Relaxed structures from a DFT study of interstitial F at the As core of the 30° Shockley partial in GaAs (F-43m)

They can include metastable forms and reference structures, such as a clean host or a free molecule. Learned potentials proposed many of the starting structures, and made any amorphous part.

The defect in the dipole's cell (As288FGa288, charge +1), relaxed in r2SCAN:
577
Lattice="21.4436 -19.6645 0.9696 20.3312 19.6645 -0.8532 0 0 16.0337" pbc="T T T"
As 12.497 9.417 -0.357
Ga 28.722 10.201 -0.295
As 17.197 6.132 -0.182
As 24.149 6.115 -0.153
Ga 19.518 6.937 -0.151
Ga 26.457 6.923 -0.209
As 19.486 9.388 -0.165
As 26.424 9.373 -0.216
Ga 14.835 10.222 -0.231
Ga 21.802 10.192 -0.162
As 14.856 12.681 -0.206
Ga 24.102 13.442 -0.162
As 21.91 2.849 -0.07
Ga 17.258 3.683 -0.111
Ga 24.216 3.665 -0.098
As 21.794 12.645 -0.129
Ga 17.188 13.489 -0.134
As 24.11 15.893 -0.09
Ga 22.021 0.398 0.047
As 17.249 15.944 -0.049
Ga 19.578 16.775 -0.026
Ga 15.206 0.415 0.059
Ga 26.857 -2.854 0.238
As 12.953 -0.448 0.154
Ga 12.984 -2.921 0.283
As 29.293 -6.921 0.402
Ga 10.739 -6.363 0.443
As 10.775 -3.96 0.425
As 31.642 -3.577 0.394
Ga 31.624 -6.055 0.494
As 8.392 -7.031 0.58
Ga 6.076 -2.997 0.663
As 6.067 -0.519 0.726
Ga 34 -2.802 0.859
Ga 3.865 0.432 0.958
As 41.22 -0.425 1.093
Ga 38.93 0.414 1.156
As 4.202 2.874 1.214
Ga 6.526 3.724 1.2
As 34.162 -0.363 1.276
As 6.643 6.183 1.381
Ga 34.49 3.744 1.503
As 34.528 6.185 1.532
Ga 9 6.981 1.55
Ga 11.34 10.28 1.617
As 9.637 -0.755 1.698
As 11.4 2.829 1.719
As 32.191 2.992 1.673
As 13.697 6.141 1.728
Ga 29.909 6.983 1.667
As 29.893 9.422 1.687
Ga 13.741 3.681 1.81
Ga 27.679 3.672 1.849
As 27.622 6.127 1.787
Ga 16.029 6.95 1.807
As 16.005 9.407 1.787
As 22.959 9.379 1.839
Ga 18.331 10.213 1.837
Ga 25.27 10.183 1.798
As 25.257 12.634 1.826
As 18.43 2.856 1.914
As 25.38 2.853 1.91
Ga 20.745 3.669 1.922
As 20.679 6.12 1.863
Ga 22.993 6.928 1.852
As 18.339 12.669 1.872
Ga 20.658 13.48 1.888
Ga 23.019 16.754 1.948
As 23.215 -0.42 2.049
As 30.04 -0.406 1.953
Ga 25.517 0.402 2.01
As 20.703 15.938 1.971
As 16.272 -0.415 2.115
Ga 11.749 0.411 2.096
Ga 18.573 0.408 2.071
As 18.732 -16.787 2.208
Ga 21.041 -15.953 2.177
As 21.04 -3.684 2.191
Ga 16.406 -2.868 2.215
Ga 23.352 -2.869 2.193
As 21.106 -13.499 2.252
Ga 16.498 -12.67 2.31
Ga 23.421 -12.677 2.263
As 16.502 -10.22 2.332
As 23.448 -10.222 2.291
Ga 18.809 -9.404 2.29
Ga 25.769 -9.4 2.334
As 18.787 -6.952 2.272
As 25.765 -6.947 2.308
Ga 14.154 -6.165 2.346
Ga 21.098 -6.136 2.258
As 14.113 -3.707 2.301
As 28.05 -3.671 2.285
Ga 30.372 -2.816 2.32
Ga 28.09 -6.124 2.379
Ga 9.589 -3.126 2.369
Ga 32.169 0.652 2.375
As 30.452 -10.22 2.485
Ga 11.879 -9.459 2.46
As 11.864 -7.017 2.484
As 32.796 -6.915 2.535
Ga 7.23 -6.235 2.6
As 7.247 -3.783 2.643
Ga 7.443 -0.176 2.656
Ga 35.141 -6.138 2.756
As 35.191 -3.684 2.841
Ga 37.547 -2.885 2.934
As 2.819 -0.438 2.969
Ga 0.537 0.422 3.029
As 37.79 -0.433 3.143
Ga 35.507 0.368 3.241
F 8.197 1.545 3.298
As 7.859 3.408 3.327
As 35.619 2.855 3.458
As 10.228 6.235 3.609
Ga 33.381 6.98 3.557
Ga 10.327 3.8 3.673
Ga 31.084 3.841 3.688
As 31.052 6.255 3.676
Ga 12.565 7.017 3.709
As 12.524 9.469 3.654
Ga 28.737 10.206 3.711
As 28.841 2.858 3.841
As 17.193 6.128 3.83
Ga 26.465 6.937 3.797
As 19.489 9.391 3.844
As 26.432 9.388 3.793
Ga 21.807 10.199 3.848
Ga 14.856 10.255 3.78
As 14.859 12.709 3.807
Ga 24.122 13.459 3.85
As 14.926 2.859 3.854
As 21.915 2.852 3.936
Ga 17.257 3.675 3.899
Ga 24.219 3.666 3.909
As 24.159 6.119 3.853
Ga 19.516 6.937 3.86
As 21.809 12.655 3.88
Ga 17.19 13.501 3.881
As 24.16 15.918 3.923
Ga 22.058 0.402 4.044
Ga 28.911 0.379 3.979
As 17.237 15.953 3.971
Ga 19.562 16.778 3.99
As 19.763 -0.418 4.065
As 26.625 -0.42 4.058
Ga 15.055 0.414 4.088
As 22.185 -16.781 4.176
Ga 17.578 -15.962 4.229
Ga 24.508 -15.94 4.199
As 17.574 -3.69 4.216
As 24.528 -3.688 4.221
Ga 19.876 -2.869 4.185
As 12.725 -0.437 4.199
As 17.64 -13.504 4.297
As 24.582 -13.488 4.274
Ga 19.948 -12.68 4.265
Ga 26.901 -12.652 4.342
As 19.964 -10.224 4.292
Ga 15.349 -9.415 4.348
Ga 22.279 -9.406 4.292
As 15.326 -6.966 4.336
As 22.264 -6.953 4.272
Ga 17.629 -6.142 4.278
Ga 24.582 -6.138 4.297
Ga 12.939 -2.893 4.294
Ga 26.846 -2.862 4.255
As 13.052 -10.25 4.433
As 26.95 -10.199 4.356
As 29.298 -6.916 4.412
As 31.66 -3.574 4.4
Ga 29.286 -9.383 4.466
Ga 10.676 -6.172 4.479
Ga 31.632 -6.052 4.502
As 10.644 -3.694 4.488
As 8.384 -7.01 4.593
Ga 6.147 -2.975 4.721
As 6.368 -0.501 4.833
Ga 34.041 -2.839 4.853
Ga 4.063 0.412 4.927
Ga 32.255 0.648 4.858
As 41.152 -0.422 5.125
Ga 38.863 0.418 5.199
As 4.254 2.876 5.21
As 34.381 -0.428 5.272
Ga 6.552 3.789 5.391
As 6.648 6.231 5.397
Ga 34.512 3.749 5.482
As 34.538 6.188 5.54
As 32.23 2.971 5.636
Ga 9.007 6.992 5.591
Ga 11.341 10.286 5.634
As 11.406 2.822 5.747
As 13.695 6.138 5.745
Ga 29.904 6.995 5.706
As 29.891 9.431 5.707
Ga 13.749 3.674 5.831
Ga 27.67 3.678 5.827
As 27.617 6.132 5.796
Ga 16.027 6.95 5.822
As 16.007 9.408 5.794
As 22.96 9.381 5.848
Ga 18.333 10.213 5.847
Ga 25.27 10.184 5.809
As 25.256 12.635 5.843
As 30.242 -0.349 5.948
As 18.438 2.858 5.92
As 25.373 2.853 5.92
Ga 20.75 3.67 5.929
As 20.683 6.122 5.87
Ga 22.996 6.929 5.857
As 18.345 12.669 5.878
Ga 20.664 13.484 5.894
Ga 23.027 16.774 5.947
Ga 18.592 0.409 6.042
Ga 25.479 0.401 6.048
As 20.714 15.942 5.97
As 16.298 -0.42 6.06
As 23.189 -0.422 6.076
As 18.717 -16.784 6.22
Ga 21.03 -15.951 6.19
As 21.037 -3.686 6.205
Ga 16.41 -2.873 6.208
Ga 23.348 -2.871 6.206
As 21.102 -13.496 6.263
Ga 16.504 -12.667 6.316
Ga 23.417 -12.667 6.28
As 16.504 -10.218 6.344
As 23.449 -10.214 6.301
Ga 18.811 -9.403 6.302
As 18.786 -6.951 6.286
As 25.773 -6.936 6.318
Ga 14.161 -6.166 6.341
Ga 21.097 -6.137 6.27
As 14.118 -3.71 6.28
As 28.073 -3.651 6.291
Ga 30.401 -2.778 6.32
Ga 11.626 0.393 6.263
Ga 11.879 -9.459 6.436
Ga 25.771 -9.391 6.352
As 11.869 -7.018 6.43
Ga 28.102 -6.109 6.389
As 30.456 -10.212 6.504
As 32.794 -6.91 6.55
Ga 7.23 -6.24 6.626
Ga 9.522 -3.022 6.603
As 7.229 -3.799 6.71
Ga 35.137 -6.133 6.779
As 35.178 -3.678 6.879
As 2.865 -0.419 6.91
Ga 7.367 0.431 6.931
Ga 37.528 -2.872 6.957
Ga 0.576 0.425 6.989
As 9.525 -0.622 7.237
As 37.708 -0.414 7.2
Ga 35.412 0.445 7.332
As 7.77 2.854 7.31
As 35.603 2.9 7.478
As 10.162 6.109 7.622
Ga 33.374 6.984 7.562
Ga 10.16 3.634 7.658
Ga 31.086 3.72 7.672
As 31.072 6.172 7.672
Ga 12.502 6.955 7.718
As 12.5 9.424 7.663
Ga 28.725 10.208 7.724
As 28.813 2.882 7.838
As 17.203 6.138 7.84
Ga 26.458 6.927 7.809
As 26.427 9.379 7.803
Ga 14.837 10.226 7.787
As 14.858 12.685 7.813
Ga 28.997 0.439 7.912
As 14.956 2.861 7.864
As 21.911 2.85 7.947
Ga 17.27 3.688 7.906
Ga 24.217 3.667 7.919
As 24.151 6.118 7.864
Ga 19.524 6.944 7.869
As 19.493 9.396 7.854
Ga 21.809 10.204 7.857
As 21.806 12.659 7.891
Ga 17.19 13.492 7.884
Ga 24.115 13.469 7.859
As 24.136 15.926 7.933
As 26.696 -0.408 8.034
As 17.252 15.947 7.969
Ga 19.581 16.778 7.994
As 19.72 -0.415 8.083
Ga 15.216 0.419 8.07
Ga 22.023 0.399 8.063
As 22.192 -16.78 8.174
Ga 17.579 -15.957 8.246
Ga 24.517 -15.948 8.193
As 17.559 -3.685 8.226
As 24.538 -3.68 8.228
Ga 19.863 -2.866 8.195
As 12.968 -0.448 8.153
As 17.64 -13.5 8.308
As 24.59 -13.492 8.274
Ga 19.948 -12.678 8.277
As 19.968 -10.223 8.301
Ga 22.282 -9.403 8.304
As 15.313 -6.962 8.346
As 22.27 -6.95 8.281
Ga 17.618 -6.139 8.288
Ga 24.588 -6.132 8.307
Ga 12.986 -2.915 8.296
Ga 26.858 -2.853 8.256
Ga 26.908 -12.648 8.376
As 13.032 -10.232 8.439
As 26.948 -10.196 8.374
Ga 15.338 -9.415 8.356
As 29.293 -6.915 8.426
As 31.643 -3.575 8.413
Ga 29.283 -9.381 8.484
Ga 10.731 -6.316 8.474
Ga 31.625 -6.052 8.517
As 10.758 -3.903 8.473
As 8.396 -7.022 8.604
Ga 6.097 -2.909 8.722
Ga 34 -2.801 8.878
As 6.14 -0.429 8.852
Ga 3.902 0.444 8.977
As 41.224 -0.423 9.113
Ga 38.934 0.415 9.175
As 4.219 2.886 9.226
As 34.163 -0.362 9.294
Ga 6.575 3.691 9.305
As 6.64 6.151 9.399
Ga 34.491 3.742 9.519
As 34.53 6.182 9.547
Ga 8.982 6.949 9.589
Ga 11.331 10.267 9.64
As 11.428 2.817 9.716
As 32.191 2.991 9.689
As 13.693 6.139 9.746
Ga 29.911 6.982 9.683
As 29.896 9.42 9.701
As 9.585 -0.627 9.766
Ga 13.747 3.684 9.824
As 27.623 6.127 9.803
Ga 16.024 6.952 9.827
As 16.003 9.407 9.804
Ga 25.272 10.192 9.816
As 25.263 12.645 9.844
As 18.433 2.858 9.933
As 25.38 2.853 9.927
Ga 20.747 3.67 9.94
Ga 27.679 3.672 9.865
As 20.682 6.122 9.881
Ga 22.995 6.932 9.869
As 22.963 9.385 9.857
Ga 18.33 10.215 9.855
As 18.34 12.67 9.89
Ga 20.66 13.485 9.906
As 30.04 -0.406 9.971
Ga 25.516 0.402 10.027
As 20.708 15.941 9.988
Ga 23.022 16.769 9.967
As 16.275 -0.414 10.13
As 23.214 -0.419 10.067
Ga 11.764 0.398 10.087
Ga 18.575 0.409 10.088
As 18.732 -16.787 10.225
Ga 21.04 -15.954 10.195
As 21.039 -3.684 10.208
Ga 16.408 -2.868 10.23
Ga 23.351 -2.868 10.211
As 21.106 -13.499 10.27
Ga 16.498 -12.67 10.327
Ga 23.423 -12.678 10.285
As 16.503 -10.22 10.348
As 23.448 -10.222 10.311
Ga 18.809 -9.404 10.307
As 18.787 -6.952 10.289
As 25.764 -6.944 10.331
Ga 21.098 -6.135 10.275
As 14.115 -3.705 10.315
As 28.049 -3.67 10.305
Ga 30.371 -2.815 10.339
Ga 25.767 -9.396 10.366
Ga 14.157 -6.161 10.361
Ga 28.089 -6.122 10.402
Ga 9.555 -3.021 10.402
Ga 32.169 0.653 10.392
As 30.45 -10.243 10.51
Ga 11.879 -9.456 10.472
As 11.867 -7.012 10.495
As 32.794 -6.925 10.555
Ga 7.234 -6.214 10.618
As 7.251 -3.766 10.667
Ga 7.497 0.41 10.742
Ga 35.137 -6.143 10.775
As 35.19 -3.688 10.859
Ga 37.545 -2.887 10.951
As 2.834 -0.428 10.984
Ga 0.549 0.421 11.048
As 37.789 -0.435 11.159
Ga 35.506 0.367 11.258
As 7.799 2.822 11.288
As 35.619 2.854 11.475
Ga 10.169 3.595 11.641
As 10.165 6.08 11.621
Ga 33.382 6.977 11.57
Ga 31.085 3.84 11.704
As 31.052 6.254 11.692
Ga 12.496 6.941 11.723
As 12.496 9.413 11.67
Ga 28.739 10.201 11.723
As 17.19 6.127 11.847
Ga 26.466 6.937 11.813
As 26.433 9.387 11.807
Ga 14.829 10.225 11.796
As 14.846 12.686 11.823
As 14.924 2.856 11.87
As 28.841 2.858 11.857
Ga 17.253 3.673 11.917
Ga 24.218 3.666 11.926
As 24.159 6.119 11.87
Ga 19.514 6.937 11.877
As 19.49 9.392 11.86
Ga 21.808 10.204 11.864
As 21.815 12.662 11.896
Ga 17.178 13.489 11.896
Ga 24.128 13.476 11.865
As 24.178 15.938 11.937
Ga 28.911 0.38 11.996
As 21.915 2.852 11.954
As 17.231 15.944 11.988
Ga 19.557 16.773 12.005
As 19.761 -0.417 12.084
As 26.624 -0.419 12.075
Ga 15.056 0.411 12.103
Ga 22.056 0.402 12.062
As 22.184 -16.782 12.191
Ga 17.578 -15.962 12.247
Ga 24.509 -15.948 12.206
As 17.574 -3.689 12.232
As 24.526 -3.685 12.24
Ga 19.876 -2.868 12.203
As 12.731 -0.439 12.208
As 17.64 -13.504 12.314
As 24.584 -13.495 12.291
Ga 19.948 -12.68 12.282
As 19.963 -10.225 12.309
Ga 22.277 -9.407 12.31
As 22.262 -6.953 12.29
Ga 17.629 -6.141 12.294
Ga 24.58 -6.135 12.317
Ga 12.941 -2.89 12.308
Ga 26.844 -2.86 12.272
Ga 26.914 -12.68 12.361
As 13.055 -10.255 12.441
As 26.951 -10.219 12.376
Ga 15.349 -9.414 12.363
As 15.327 -6.964 12.352
As 29.297 -6.924 12.43
As 31.659 -3.578 12.417
Ga 29.283 -9.394 12.484
Ga 10.676 -6.168 12.484
Ga 31.629 -6.058 12.52
As 10.644 -3.689 12.484
As 8.388 -7.016 12.6
Ga 6.165 -2.917 12.717
As 6.415 -0.448 12.808
Ga 34.04 -2.842 12.87
Ga 4.088 0.412 12.947
Ga 32.255 0.647 12.875
As 41.148 -0.426 13.136
Ga 38.861 0.416 13.215
As 4.249 2.869 13.222
As 34.38 -0.43 13.289
Ga 6.593 3.672 13.287
As 6.651 6.136 13.394
Ga 34.512 3.749 13.499
As 34.537 6.188 13.557
Ga 8.987 6.942 13.581
Ga 11.33 10.266 13.645
As 11.379 2.784 13.748
As 32.23 2.971 13.653
Ga 29.904 6.992 13.722
As 29.891 9.428 13.722
Ga 13.721 3.654 13.841
Ga 27.67 3.677 13.844
As 13.677 6.117 13.757
As 27.617 6.131 13.812
Ga 16.012 6.938 13.834
As 15.998 9.396 13.809
Ga 25.267 10.178 13.823
As 18.433 2.856 13.938
As 25.373 2.853 13.937
Ga 20.746 3.668 13.947
As 20.681 6.119 13.885
Ga 22.994 6.925 13.873
As 22.957 9.376 13.863
Ga 18.326 10.206 13.861
As 25.252 12.627 13.855
As 18.34 12.662 13.893
Ga 20.659 13.48 13.907
As 30.241 -0.349 13.964
As 20.709 15.937 13.984
Ga 23.023 16.769 13.955
As 16.293 -0.42 14.081
As 23.188 -0.422 14.094
Ga 18.587 0.407 14.061
Ga 25.478 0.401 14.065
As 18.716 -16.786 14.237
Ga 21.029 -15.952 14.203
As 21.035 -3.685 14.223
Ga 16.409 -2.873 14.225
Ga 23.346 -2.869 14.224
As 21.101 -13.498 14.279
Ga 16.503 -12.667 14.333
Ga 23.418 -12.672 14.292
As 23.448 -10.218 14.318
Ga 18.809 -9.403 14.319
As 18.784 -6.951 14.303
As 25.773 -6.941 14.334
Ga 21.095 -6.137 14.287
As 14.116 -3.709 14.297
As 28.072 -3.652 14.306
Ga 30.399 -2.779 14.335
Ga 11.631 0.377 14.281
As 16.503 -10.218 14.361
Ga 11.882 -9.471 14.443
Ga 25.771 -9.397 14.362
As 11.873 -7.033 14.428
Ga 14.16 -6.166 14.357
Ga 28.1 -6.11 14.402
As 30.451 -10.249 14.512
As 32.79 -6.926 14.565
Ga 7.228 -6.257 14.627
Ga 9.527 -3.065 14.602
As 7.229 -3.822 14.691
Ga 35.131 -6.143 14.794
As 35.174 -3.685 14.894
As 2.855 -0.423 14.915
Ga 7.379 0.406 14.927
Ga 37.525 -2.876 14.972
Ga 0.567 0.421 14.999
As 9.527 -0.675 15.227
As 37.706 -0.417 15.215
Ga 35.41 0.445 15.348
As 7.772 2.831 15.317
As 35.602 2.901 15.496
As 10.159 6.096 15.629
Ga 33.373 6.984 15.58
Ga 10.154 3.62 15.666
Ga 31.086 3.721 15.69
As 31.071 6.173 15.69
Ga 12.498 6.947 15.732
Ga 28.997 0.439 15.928
As 14.939 2.855 15.879
As 28.813 2.882 15.855
As 19.718 -0.416 16.1
As 26.696 -0.408 16.051
As 22.189 -16.784 16.19
Ga 24.514 -15.954 16.194
As 17.557 -3.685 16.244
As 24.537 -3.68 16.244
Ga 19.862 -2.867 16.212
Ga 17.579 -15.957 16.263
As 17.639 -13.5 16.325
As 24.588 -13.498 16.291
Ga 19.947 -12.679 16.292
Ga 26.914 -12.674 16.344
As 19.967 -10.224 16.318
Ga 22.281 -9.404 16.318
As 22.269 -6.951 16.297
Ga 17.616 -6.139 16.305
Ga 24.588 -6.133 16.32
As 26.951 -10.215 16.378
Ga 15.336 -9.415 16.373
As 15.311 -6.962 16.364
As 13.03 -10.231 16.456
Ga 29.283 -9.389 16.482
